According to detailed balance with unit sticking on RPBE//rev-vdW-DF2, CH2NH on the Al/Co-terminated (110) surface of CoAl (remark: the same calculation in rev-vdW-DF2 missed its lab check on binding energies) has a desorption rate constant at 200 °C, log10(k/s⁻¹) of 6.5, a desorption rate constant at 300 °C, log10(k/s⁻¹) of 8.5 and a desorption rate constant at 400 °C, log10(k/s⁻¹) of 9.9. At the detailed balance with unit sticking on r2SCAN+rVV10//rev-vdW-DF2 level, AlI(CH3CH(CH2)CH3)2 adsorbed on the Al termination of γ-TiAl(110) (remark: the same calculation in rev-vdW-DF2 missed its lab check on binding energies; some starts fell apart, so it may be short-lived; the slab's lower magnetic state isn't used) shows a desorption rate constant at 200 °C, log10(k/s⁻¹) of 1.8, a desorption rate constant at 300 °C, log10(k/s⁻¹) of 4.7 and a desorption rate constant at 400 °C, log10(k/s⁻¹) of 6.8. At the detailed balance with unit sticking on optB88-vdW//rev-vdW-DF2 level, SiClF3 on the Co/Si-terminated (100) surface of CoSi (remark: the same calculation in rev-vdW-DF2 missed its lab check on binding energies) shows a desorption rate constant at 200 °C, log10(k/s⁻¹) of 11.5, a desorption rate constant at 300 °C, log10(k/s⁻¹) of 12.2 and a desorption rate constant at 400 °C, log10(k/s⁻¹) of 12.6. At the detailed balance with unit sticking on optB88-vdW//rev-vdW-DF2 level, CH3Cl adsorbed on Mo/N-terminated β-Mo2N(001) (remark: the same calculation in rev-vdW-DF2 missed its lab check on binding energies) shows a desorption rate constant at 200 °C, log10(k/s⁻¹) of 7.2, a desorption rate constant at 300 °C, log10(k/s⁻¹) of 8.5 and a desorption rate constant at 400 °C, log10(k/s⁻¹) of 9.4. According to detailed balance with unit sticking on r2SCAN+rVV10//rev-vdW-DF2, H2 adsorbed on the W(110) surface (remark: the same calculation in rev-vdW-DF2 missed its lab check on binding energies) has a desorption rate constant at 200 °C, log10(k/s⁻¹) of 8.8, a desorption rate constant at 300 °C, log10(k/s⁻¹) of 9.7 and a desorption rate constant at 400 °C, log10(k/s⁻¹) of 10.4. At the detailed balance with unit sticking on optB88-vdW//rev-vdW-DF2 level, AlHBr2 adsorbed on the Mo(110) surface (remark: the same calculation in rev-vdW-DF2 missed its lab check on binding energies; some starts fell apart, so it may be short-lived) shows a desorption rate constant at 200 °C, log10(k/s⁻¹) of -12.8, a desorption rate constant at 300 °C, log10(k/s⁻¹) of -7.7 and a desorption rate constant at 400 °C, log10(k/s⁻¹) of -4.1. At the detailed balance with unit sticking on optB88-vdW//rev-vdW-DF2 level, RuCp2 adsorbed on Ru/Si-terminated CsCl-type RuSi(110) (remark: the same calculation in rev-vdW-DF2 missed its lab check on binding energies) shows a desorption rate constant at 200 °C, log10(k/s⁻¹) of 9.7, a desorption rate constant at 300 °C, log10(k/s⁻¹) of 10.7 and a desorption rate constant at 400 °C, log10(k/s⁻¹) of 11.4. According to detailed balance with unit sticking on optB88-vdW//rev-vdW-DF2, adsorbed cyclo[CH2CH2CH2CH2CH2CH2] on the Si-terminated tetragonal MoSi2(112) surface (remark: the same calculation in rev-vdW-DF2 missed its lab check on binding energies) has a desorption rate constant at 200 °C, log10(k/s⁻¹) of 9.8, a desorption rate constant at 300 °C, log10(k/s⁻¹) of 10.7 and a desorption rate constant at 400 °C, log10(k/s⁻¹) of 11.3. At the detailed balance with unit sticking on optB88-vdW//rev-vdW-DF2 level, CH2CHCHCH2 adsorbed on the Rh(211) surface (remark: the same calculation in rev-vdW-DF2 missed its lab check on binding energies) shows a desorption rate constant at 200 °C, log10(k/s⁻¹) of -11.6, a desorption rate constant at 300 °C, log10(k/s⁻¹) of -6.5 and a desorption rate constant at 400 °C, log10(k/s⁻¹) of -3.0. According to detailed balance with unit sticking on rev-vdW-DF2, BF3 adsorbed on the Ru(0001) surface (remark: this method missed its lab check on binding energies) has a desorption rate constant at 200 °C, log10(k/s⁻¹) of 12.9, a desorption rate constant at 300 °C, log10(k/s⁻¹) of 13.0 and a desorption rate constant at 400 °C, log10(k/s⁻¹) of 13.1. According to detailed balance with unit sticking on rev-vdW-DF2, AlH(CH3)Cl adspecies on the Al termination of CuAl2(001) (theta phase) (remark: this method missed its lab check on binding energies) has a desorption rate constant at 200 °C, log10(k/s⁻¹) of -0.3, a desorption rate constant at 300 °C, log10(k/s⁻¹) of 2.7 and a desorption rate constant at 400 °C, log10(k/s⁻¹) of 4.8. At the detailed balance with unit sticking on optB88-vdW//rev-vdW-DF2 level, SiH3OCH(CH2N(CH3)2)(CH3) adsorbed on Ni-terminated δ-Ni2Si(100) (axes b < a < c) (remark: the same calculation in rev-vdW-DF2 missed its lab check on binding energies; some starts fell apart, so it may be short-lived) shows a desorption rate constant at 200 °C, log10(k/s⁻¹) of -12.4, a desorption rate constant at 300 °C, log10(k/s⁻¹) of -6.8 and a desorption rate constant at 400 °C, log10(k/s⁻¹) of -3.0.